Calculated properties

Compound, Space group, Case, Theory, Remark, Result
ferroelectric orthorhombic hafnium(IV) oxide, -, "vacancy-H pair (V_O–Hᵢ), charge +1, at a 3-fold site of O, C1 symmetry, local vibrational mode: the 3rd highest of 3", PBEsol at r²SCAN's lattice, the H fills the vacancy; may lie within the host's longitudinal optical band, wave number within the harmonic approximation 767 cm⁻¹
diamond cubic Si, Fd-3m, "In on Si's site next to interstitial O, charge +1, Cs symmetry, local vibrational mode: the highest of 2, an asymmetric Si-O-Si stretch", HSE06 at r²SCAN's lattice, the structure may be metastable in r2SCAN, vibrational wavenumber in the harmonic approximation using a cell with 64 sites and a single k point 964 cm⁻¹